Compound; Symmetry; System; Method; Result
bixbyite dysprosia; -; point defect P_O; DFT-HSE06; "nearest-neighbour distance d_NN of P (neighbour: O), charge +5 1.59 Å; P dopant offset from the lattice site at q = +5 2.37 Å; nearest-neighbour distance d_NN of P (neighbour: O), charge +1 1.75 Å; P dopant offset from the lattice site at q = +1 1.46 Å; nearest-neighbour distance d_NN of P (neighbour: Dy), charge -1 2.49 Å; P dopant offset from the lattice site at q = -1 0.62 Å"
HfZrO4; Cmmm; P on Hf's site; DD-RSH-CAM; "nearest-neighbour distance d_NN of P (neighbour: O), charge +1 1.54 Å; P dopant offset from the lattice site at q = +1 0.70 Å; nearest-neighbour distance d_NN of P (neighbour: O), charge -1 1.64 Å; P dopant offset from the lattice site at q = -1 0.59 Å"